First-principles data

Calculations on Al2SSe2(1 1 0) in Imm2 (10.8 Å slab) with PBEsol yield a surface formation energy of 0.49 J/m2.

Calculations on Ti2RuB2(1 0 0) in P4/mbm (11.6 Å slab) with mBEEF (remark: doubtful: it includes the strain energy of another functional's geometry) yield a surface formation energy of 3.64 J/m2.

With LDA, we obtain for a (0 1 0)-oriented surface of alumina (Al2O3) in C2/c (11.5 Å slab) a surface formation energy of 1.88 J/m2. In experiments on Al2O3 (phase not stated), the mean surface energy is 0.905 J/m² (polycrystal).

With LDA, we obtain for a (11-20)-oriented surface of gadolinium diboride (GdB2) in P6/mmm (8.2 Å slab) (remark: doubtful: it includes the strain energy of another functional's geometry) a surface formation energy of 2.19 J/m2.

Calculations on PbCdSnTe3(0 1 0) in Imm2 (6.3 Å slab) with PET-OMAD-S (machine-learned potential) yield a surface formation energy of 0.13 J/m2.

Calculations on scandium aluminate perovskite(1 0 0) (10.4 Å slab) with SevenNet-0 (machine-learned potential) yield a surface formation energy of 1.40 J/m2.

With BEEF-vdW, we obtain for MgTi2Ir2(1 0 0) in P4/mbm (11.1 Å slab) (remark: doubtful: it includes the strain energy of another functional's geometry) a surface formation energy of 2.14 J/m2.

Calculations on Hf4RuZn3(1 1 0) in P4/mmm (9.2 Å slab) with PET-OMAD-S (machine-learned potential) yield a surface formation energy of 1.85 J/m2.

Calculations on the (0001) surface of PdCu3 in P63/mmc (8.4 Å film) with MEAM (force field) yield a surface formation energy of 1.31 J/m2.

Calculations on the (100) surface of Mg2Zn3Te5 in I-4m2 (8.8 Å film) with LDA (remark: doubtful: it includes the strain energy of another functional's geometry) yield a surface formation energy of 0.43 J/m2.

With MACE-MPA-0 (machine-learned potential), we obtain for a (1 1 0)-oriented surface of rubidium iodate (RbIO3) in Pmn21 (10.9 Å slab) a surface formation energy of 0.24 J/m2.

With PBEsol, we obtain for SrCa3Ge2(1 1 0) in Pmc21 (8.5 Å slab) a surface formation energy of 0.79 J/m2.